DFT results

Crystal	Symmetry	Case	Method	Remark	Result
Si/Si0.25Ge0.75 on Si0.625Ge0.375(001)	-	-	HSE06+SOC	-	conduction band discontinuity ΔE_c (positive if higher in Si0.25Ge0.75) 0.508 eV; valence band discontinuity ΔE_v (positive if higher in Si) -0.593 eV; computed E_g(Si) 0.875 eV; computed E_g(Si0.25Ge0.75) 0.790 eV
GaSb0.5As0.5/Al0.8125In0.1875As grown on In0.2Ga0.8As(001)	-	-	HSE06+SOC	-	conduction band discontinuity ΔE_c (positive if higher in Al0.8125In0.1875As) 0.112 eV; valence band discontinuity ΔE_v (positive if higher in GaSb0.5As0.5) 1.02 eV; computed E_g(GaSb0.5As0.5) 0.834 eV; computed E_g(Al0.8125In0.1875As) 1.97 eV
PbTiO3/NaSbO3 grown on NdGaO3(001)	-	-	a dielectric-dependent hybrid+SOC	-	valence band discontinuity ΔE_v (positive if higher in PbTiO3) 2.19 eV; computed E_g(PbTiO3) 2.31 eV; computed E_g(NaSbO3) 3.60 eV
Cd/SiO2 interface	-	-	r2SCAN	a learned potential made the glass	EWF 3.81 eV; Φ_m,vac (separated metal slab) 3.89 eV; work of adhesion W_ad for rigid separation 0.148 J/m²
NaCuTa2O6	P42/nmc	(101) surface	r2SCAN	-	γ_surf 1.3 J/m²
hexagonal MoS2 (0001)/GeSb2Te4 (0001) junction	-	-	r²SCAN+rVV10 with HSE06 band edges	-	valence band discontinuity ΔE_v (positive if higher in MoS2) -1.00 eV; conduction band discontinuity ΔE_c (positive if higher in MoS2) 0.215 eV
Ti3MnN4	#221	partner: MgO(001)	a learned potential, on a structure that it relaxed and DFT didn't	-	interfacial adhesion work W_adh with MgO(001) (relaxed and evaluated with an ML potential, without DFT relaxation) 2.25 J/m²; MLIP wetting ratio with MgO(001) (MLIP-relaxed structure, no DFT relaxation) 0.78
film of Ta (110) on Al-ended γ-LiAlO2-structured LiAlO2 (101)	-	-	r²SCAN+rVV10	this method failed a lab check: a work of adhesion's change between two substrates	interfacial cleavage energy 2.24 J/m²; adhesion work (no more than twice the surface energy of the metal) 2.24 J/m²; Young–Dupré contact angle 102 °
Fm-3m Pt(111) on Im-3m Ta(111), fit 3	-	-	r²SCAN+rVV10	-	work of separation (WoS) 6.01 J/m²; shortest interatomic distance across the interface 2.54 Å; work function difference (Pt minus Ta) 1.83 eV
BiO2 (100)/BaO2 (001) junction	-	-	r²SCAN+rVV10 with HSE06 band edges	-	valence band discontinuity ΔE_v (positive if higher in BiO2) -1.31 eV; conduction band discontinuity ΔE_c (positive if higher in BiO2) -2.86 eV
Ir(001) on BeO(11−20) (wurtzite structure)	-	-	r²SCAN+rVV10	-	interface spacing 2.09 Å
HfS2 (0001)/AgGaS2 (110) junction	-	-	r²SCAN+rVV10 with HSE06 band edges	-	valence band discontinuity ΔE_v (positive if higher in HfS2) -0.405 eV; conduction band discontinuity ΔE_c (positive if higher in HfS2) -0.830 eV
NaF (100)/Ca4P2O (001) junction, coincidence cell 2	-	-	r²SCAN+rVV10 with HSE06 band edges	-	valence band discontinuity ΔE_v (positive if higher in NaF) -5.69 eV; conduction band discontinuity ΔE_c (positive if higher in NaF) 1.11 eV
R-3m KPrTe2(0001) on P63/mmc InSe(0001)	-	-	r²SCAN+rVV10 with HSE06 band edges	4f levels left out	valence band discontinuity ΔE_v (positive if higher in KPrTe2) 1.66 eV; conduction band discontinuity ΔE_c (positive if higher in KPrTe2) 2.14 eV
WC (10-11)/BiTi8O7 (010) interface	-	-	r²SCAN+rVV10	-	work of separation (WoS) 4.14 J/m²; shortest interatomic distance across the interface 2.21 Å; work function difference (WC minus BiTi8O7) 1.05 eV
F-43m GaSb(110) on I4/mmm Ba4As2O(001)	-	-	r²SCAN+rVV10	-	work of separation (WoS) 0.553 J/m²; shortest interatomic distance across the interface 2.36 Å; interface dipole 1.63 eV
SiSe2 (110)/Bi2OS2 (001) interface	-	-	r²SCAN+rVV10	-	work of separation (WoS) 0.211 J/m²; shortest interatomic distance across the interface 3.54 Å; interface dipole -0.152 eV
Ta0.6Al0.4O1.8N0.2 gate dielectric on GaN	-	-	r2SCAN	a learned potential made the glass	insulator density 5.79 g/cm³; optical dielectric constant of the insulator 3.58
BaF2 (110)/Te (10-10) interface, coincidence cell 2	-	-	r²SCAN+rVV10	-	work of separation (WoS) 0.229 J/m²; shortest interatomic distance across the interface 3.08 Å; interface dipole -0.424 eV
CdCl2 (0001)/MnPS3 (001) junction	-	-	r²SCAN+rVV10 with HSE06 band edges	-	valence band discontinuity ΔE_v (positive if higher in CdCl2) -2.09 eV; conduction band discontinuity ΔE_c (positive if higher in CdCl2) -0.215 eV
SnO2 (100)/SnS2 (0001) junction, coincidence cell 2	-	-	r²SCAN+rVV10 with HSE06 band edges	-	valence band discontinuity ΔE_v (positive if higher in SnO2) -1.77 eV; conduction band discontinuity ΔE_c (positive if higher in SnO2) -1.20 eV
Hg4Al2GeTe5Br8	I-4	-	r²SCAN+rVV10	-	volume per atom 31 Å³/atom
TaO2 (100)/AlSb (111)B interface	-	-	r²SCAN+rVV10	this method failed a lab check: work of separation	work of separation (WoS) 0.716 J/m²
CaF2 (111)/AlAs (111)B interface, coincidence cell 3	-	-	r²SCAN+rVV10	-	work of separation (WoS) 0.822 J/m²; shortest interatomic distance across the interface 1.81 Å; interface dipole -2.16 eV